[r2SCAN+rVV10] Sr2Ge2Sb (space group P4/mbm, #127): L* = 80, CIELAB a* (+ red, − green) = -8, b* value = 8, CIELAB chroma C* = 11
[r²SCAN] Hf6NiTe2 (space group P-62m, #189): V/N = 20.4 Å^3/atom
[r²SCAN] Ag5Au6Ga (space group Immm, #71): small-sphere absorption in water over the 400–700 nm range = 30 μm²/μm³, small-sphere absorption in water over the 700–1350 nm range = 1.3 μm²/μm³
[r²SCAN] SrMgAl (space group C2/m, #12): shortest Al–Al distance = 2.67 Å, Mg–Al nearest-neighbor distance = 2.91 Å, Sr–Al nearest-neighbor distance = 3.45 Å